A Hf atom (in C2H6HfO2; bonded to 2 O, and to 3 O of the surface) of the adsorbed product of the step O-H* + O-Hf(OMe)3* → (O)2Hf(OMe)2* + MeOH (earlier: Hf(OMe)4 monomer binds at O-H and loses OMe as MeOH) on amorphous SiO2 with 4.1 OH groups/nm² (coverage 0.69 × 10¹⁴ cm⁻²) was studied in r²SCAN ΔSCF on r²SCAN+rVV10 geometries (remark: its lab check passed, but had no case like this; one small patch, and a learned potential made the glass; the surface is metastable, as it has a lower form; its calibration, in a metal, may not carry over; the product may have lower forms; less sure for a transition metal in a compound), where its Hf 4f7/2 core-electron binding energy (CEBE) from the adsorbate-free substrate's vacuum level on a scale anchored to one measured line equals 22.49 eV.

Within PBE0-D3(BJ)/SMD//B3LYP-D4, aqueous-phase scission of the silicon–oxygen bond in SiF3-OSi(OSiH3)3 (a molecular model for SiO2) by the F⁻ ion (3 additional explicit water molecules, 1 M etchant, associative mechanism) (remark: this method missed its lab check) is found to have a Gibbs free energy of the fourth transition state (Si-O bond cleavage) relative to the separated reactants at 25 °C of 1.8 kJ mol⁻¹ and a ΔG of the product complex vs. separated reactants (25 °C) of -26.2 kJ mol⁻¹.

Within r²SCAN+rVV10, restructured a-InGaZnO4 with OH groups after adsorption of 0.9 HCl molecules per nm² (surface unit cell of 1.16 nm²) (remark: a rebuilt layer, which a real surface needn't reach; one patch of a glass that a learned potential made) is found to have a ΔV_vac relative to the unmodified surface, referenced to the bulk-like potential in the slab interior of 0.47 eV.

MoH2Cp2 adsorbed on Mo(110) precovered with 1.7 (Cp) per nm² (1.75 nm² surface supercell) was studied in rev-vdW-DF2 (remark: this method missed its lab check on clean surfaces), where its adsorption energy E_ads (negative = bound) equals -4.15 eV.

the aqueous YF2(H2O)-OY(OH)2(H2O) + HF reaction (Y–O cleavage, Y2O3 cluster model) (plus 3 explicit H2O, etchant conc. 1 M, route beginning with attachment of the incoming group to the metal) was studied in ωB97M-V/SMD//B3LYP-D4 (remark: this method missed its lab check; the change with temperature is unreliable; the metal has fewer neighbors than in many solids, so may react far more easily than its film; the metal may hold too few waters; ωB97M-V's barriers on metals are below measured ones; forms with a further bridge, which can be much lower, were left out), where its Gibbs free energy of activation ΔG‡ at 80 °C for the greatest climb from the reactants or any previously reached minimum equals 47.9 kJ mol⁻¹ and its lg(k/s⁻¹) per bond from Eyring theory at 80 °C and c(etchant) = 1 mol/L equals 5.8.

RhCl(CO)2(a) → Rh(CO)2(a) + Cl(a) on the Rh(111) surface with a preadsorbed hydrogen density of 11.9 atoms/nm² (1.01 nm² surface supercell) was studied in rev-vdW-DF2 (remark: this method missed its lab check on clean surfaces' barriers), where its transition-state energy relative to the adsorbed reactant equals 0.33 eV, its apparent activation energy relative to the gas-phase reactant equals -2.45 eV and its ΔEa,app (covered − clean), with gas-phase reference states equals 0.89 eV.

Within r²SCAN-D4//ωB97X-D3(BJ), the gas-phase oxygen transfer MoI4 + N2O → MoOI4 + N2 (remark: the same calculation in ωB97M-V missed its lab check on activation energies; spin-contaminated) is found to have a Δ‡H at 298 K (singlet PES, referenced to separated reactants) of 110.5 kJ mol⁻¹.

Os on Si's site in OsSi [Pm-3m] was studied in r2SCAN meta-GGA, where its ΔV_rel, 216-site supercell equals 5.9 Å3, its nearest defect atom–Os distance equals 2.59 Å, its net atomic charge of the Os defect atom from Bader analysis equals 0.09 e and its on-site magnetic moment of the Os point defect, component along the net moment of the supercell equals 1.09 μB.

Within r²SCAN+rVV10, one Zn atom on free-standing monolayer 1H-WS2 with one S vacancy in the upper face (where it lands from above) (remark: this method missed its lab check) is found to have a vertical displacement from the sheet midplane, upward positive of 1.79 Å.

The band of the skeletal bend at Mo bonded to Cl and four O (mixed with the skeletal bend at Hf bonded to seven O; one mode per cell) at the reacting site after the step MoO2Cl2 → MoO2Cl* + Cl* on clean monoclinic HfO2(-111) surface (1.3 nm² supercell) was studied in r²SCAN+rVV10 (remark: such values missed their lab check in r2SCAN+rVV10; the product may have lower forms), where its harmonic normal-mode frequency equals 488 cm-1.

Within r2SCAN meta-GGA, rock salt Al0.67Sc0.33N with compensating vacancies on 2.08% of the cation sites and compensating vacancies on 2.08% of the N sites (zero stress, one Al31Sc16N47 special quasirandom structure (SQS)) is found to have a lattice parameter a of 4.231 Å.

Within DFT (PBEsol), polar Pca2₁ Hf0.5Zr0.5O2 containing Al on 12.5% of cation sites together with compensating O-site vacancies on 3.12% of O sites (one Hf14Zr14Al4O62 quasi-random supercell as a single-domain (001) film, equibiaxial strain of 0%, Voigt axes set with 1 on the long axis and 3 on the polarization vector counted from the fluorite structure) (remark: not checked against measurements; the polar phase is strongly distorted; a more distorted form of the stress-free polar phase is lower; linear only in small strains) is found to have a piezoelectric stress coefficient e33 of -7.35 C/m², a piezoelectric stress coefficient e31 of -0.67 C/m², a piezoelectric stress coefficient e32 of -5.28 C/m², a piezoelectric stress coefficient e15 of 0.23 C/m² and a piezoelectric stress coefficient e24 of 0.77 C/m².

Within rev-vdW-DF2, an ordered monolayer of the sulfonic acid C12H26O3S (R-SO3H → RSO3* + H*, R = dodecyl, H* on a surface anion) on clean monoclinic ZrO2(-111) (grafting density 2.25 molecules/nm², 1 per simulation cell) (remark: this kind of calculation missed its lab check; such tilts were far too large) is found to have a tail-group tilt (from surface normal) of 67 deg.

Within HSE06 hybrid DFT, interstitial H near the interface of SiO2 on Si0.5Ge0.5(001) strained to Si (1.8 Å into the amorphous SiO2 from interface 1, bonded to 1 Si at charge +1, bonded to 1 Si at charge -1) (remark: one site in one model; this method missed its lab check) is found to have an ε(0/-1) − E_VBM, Si0.5Ge0.5 of 0.34 eV, a CTL (0/-1) depth below the Si0.5Ge0.5 CBM of 0.39 eV, a Fermi level above the amorphous SiO2 VBM at which charge states 0 and -1 have equal formation energy of 4.44 eV and a conduction band minimum of amorphous SiO2 minus the (0/-1) charge transition level of 3.03 eV.

A pair made of a N-for-As substitution and an As vacancy defect (N_As–Vac_As) in cubic gallium(III) arsenide (charge 0, spin 1/2, about C1 symmetry, nucleus: Ga with 1 N at 2.07 Å and 2 As at 2.56 Å, with the most spin) was studied in PBEsol on HSE06 geometries (remark: this charge is never the stable one; the isotropic part lacks core polarization), where its ⁶⁹Ga isotropic hyperfine coupling equals 1966 MHz and its dipolar hyperfine coupling T(⁶⁹Ga) (A∥ = A_iso + 2T) equals 49.8 MHz.

the reaction AlCl* → Al* + Cl* on Al/Co-terminated CoAl(110) was studied in RPBE//rev-vdW-DF2 (remark: this method puts whole depositions too far uphill), where its energy of reaction with all species adsorbed separately equals 0.92 eV.